Simulation summary

Compound & Space group & Case & Method & Remark & Result \\
\hline
gas-phase dissociation Mg(vinyl)2⁺ → Mg(vinyl)⁺ + C2H3 & - & - & ωB97M-V//ωB97X-D3(BJ) & not checked against measurements & energy of dissociation at 0 K 1.32 eV \\
InGaZnO4 (amorphous, low density, 5.24 g/cm³) & - & O atom (bonded to 1 In and 2 Ga; 2.41 Å from the defect) at an O vacancy (charge 0; the missing O was bonded to 2 In, 1 Ga and 1 Zn; nearest metals Ga at 1.6 Å, Zn at 1.7 Å, In at 2.5 Å, In at 3.2 Å and Ga at 3.8 Å) & r2SCAN meta-GGA & not checked against measurements; a learned potential made the glass; with the core hole its sign may differ & O 1s XPS binding energy shift (initial-state approximation) referenced to the mean of all O sites in the defect-free film 0.20 eV; defect-induced initial-state shift in the O 1s binding energy of the same atom -0.05 eV \\
clean Mo(110) surface & - & C atom (bonded to 2 H and 2 C; one of 2 alike) of intact adsorbed 3-hexyne, areal coverage of 0.89 per square nanometer & r2SCAN on r2SCAN+rVV10 geometries & - & C Bader charge (ground state) 0.05 e; Bader atomic charge q(C) in the core-hole final state, hole charge counted -1.07 e; change in adsorbate Bader electron population from the ground state to the core-hole state (overestimates electron transfer) 0.61 \\
the reaction H2* + O* → OH* + H* on Ru(0001) precovered with 7.9 O per nm² & - & 1.02 nm² cell & harmonic transition-state theory on optB88-vdW//rev-vdW-DF2 & the same calculation in rev-vdW-DF2 missed its lab check on clean surfaces' barriers & log₁₀(k_1/s⁻¹), forward step, per site with θ = 1 for each adsorbed reactant, T = 200 °C 5.7; log₁₀(k_1/s⁻¹), forward step, per site with θ = 1 for each adsorbed reactant, T = 300 °C 6.9; log₁₀(k_1/s⁻¹), forward step, per site with θ = 1 for each adsorbed reactant, T = 400 °C 7.7; log10 of the reverse reaction rate per site in s⁻¹ at unit coverages and 300 °C 5.7 \\
a single Au adatom on Si(111), with one H on each top Si atom & - & - & r2SCAN+rVV10 & this method missed its lab check on barriers; it has partly or wholly broken a bond of the surface & lowest hopping diffusion barrier 0.551 eV \\
monoclinic HfO2 & P21/c & Cu on Hf's site, in its lowest form at each charge & HSE06 hybrid DFT & the spin is unsure; not checked against measurements & (-/2-) thermodynamic transition level above the valence band edge 1.51 eV; pressure derivative of the (-1/-2) level position above the valence-band maximum 31 meV/GPa; pressure coefficient of the energy separation from the (-1/-2) level up to the CBM -31 meV/GPa \\
amorphous Al2O3 with 7.2×10¹⁴ OH/cm² & - & reaction O-H* + WCl5 → O-WCl4* + HCl at a full inhibitor layer of acetic acid (bound by AcOH + OH* → C2H3O2* + H2O; 5.4 per nm²), cell footprint 1.11 nm², gas pressure set to 10 Pa & transition-state theory on r2SCAN+rVV10 & not checked against measurements; a surface atom is drawn up, over an unknown barrier; an unconfirmed saddle; one patch of a glass that a learned potential made; other bonds change too; the reference layer relaxed to a lower form; the slab has a lower form; with estimated vibrations & Arrhenius activation energy referenced to the adsorbed state at 400 °C 2.95 eV; base-10 logarithm of the Arrhenius A factor for reaction from the adsorbed precursor state in s⁻¹ at 400 °C 13.8; log10 of the rate constant from the adsorbed state in s⁻¹ at 400 °C -8.3; base-10 logarithm of the reactive sticking coefficient, 400 °C -16.8 \\
gas-phase reaction IrCp(C2Me2)(CO) → IrCp(C2Me2) + CO & - & C2Me2: 2-butyne & r2SCAN-D4//PBE0-D3(BJ) & not checked against measurements & ΔH_diss(298 K) of the bond 136.8 kJ mol⁻¹ \\
GeH4 adsorbed on amorphous SiO2 with 4.1 Si-CH3 per nm² & - & coverage 0.69 per nm², intact & rev-vdW-DF2//r2SCAN+rVV10 & not checked against measurements; one small patch, and a learned potential made the glass & adsorption energy (negative if bound) -0.29 eV \\
β-Si3N4 & - & silver replacing silicon (AgSi) & HSE06 hybrid DFT & - & nearest-neighbor Ag-N distance (charge state +1) 1.93 Å; magnitude of the Ag displacement from its lattice site for defect charge +1 0.45 Å; nearest-neighbor Ag-N distance (charge state 0) 1.96 Å; magnitude of the Ag displacement from its lattice site for defect charge 0 0.14 Å; nearest-neighbor Ag-N distance (charge state -1) 2.01 Å; magnitude of the Ag displacement from its lattice site for defect charge -1 0.17 Å \\
polar orthorhombic (Pca21) ZrO2 with Se on 1.56% of the anion sites & - & σ = 0, Zr32O63Se supercell & r2SCAN meta-GGA & not checked against measurements & K_VRH 195 GPa; Hill shear modulus, G_H 100 GPa \\
gaseous Mo(MeCp)2 & - & name: bis(methylcyclopentadienyl)molybdenum & ωB97M-V//ωB97X-D3(BJ) & - & Mo 4d weight in the excess-electron MO of the relaxed anion 73 %; C 2p weight in the excess-electron MO of the relaxed anion 25 %; r_rms (added-electron orbital, anion at its optimized geometry) 1.8 Å \\
surface reaction CHCCHC(ads) + O(ads) → CCHCC(ads) + OH(ads) on Ir(211) & - & - & RPBE//rev-vdW-DF2 & - & E_act vs. separately adsorbed reactants 1.68 eV \\
interstitial O at the asymmetric 52.2° grain boundary (3 -4 0)/(2 -11 10) (Σ75) in CsCl-type NiAl & - & site ranked 73 of 141 from the most stable by a learned potential, 0.81 solute atoms per nm² & r2SCAN meta-GGA & it moved off that site as it relaxed; may depend on the cell's size & shortest O-Al contact 1.79 Å; V_Voronoi(O solute) 10.3 Å³ \\
neutral Na atom interacting with a neutral Ru atom in vacuum & - & lowest state found, referenced to the free atoms & scalar-relativistic PBE0 & not checked against measurements & interaction energy at a separation of 1.8 Å 2.681 eV; interaction energy at a separation of 2 Å 0.775 eV; interaction energy at a separation of 2.2 Å -0.225 eV; interaction energy at a separation of 2.4 Å -0.729 eV \\
neutral N atom interacting with a neutral Ru atom in vacuum & - & lowest state found, referenced to the free atoms & scalar-relativistic ωB97M-V & not checked against measurements & interaction energy at a separation of 1 Å 26.81 eV; interaction energy at a separation of 1.1 Å 11.71 eV; interaction energy at a separation of 1.2 Å 3.182 eV; interaction energy at a separation of 1.3 Å -1.482 eV; interaction energy at a separation of 1.4 Å -3.772 eV \\
the gas-phase dissociative electron attachment e⁻ + Al(iPr)Cl2 → Al(iPr)Cl + Cl⁻ & - & - & CCSD(T)//ωB97X-D3(BJ) & not checked against measurements & E_th (thermochemical, 0 K) 1.56 eV \\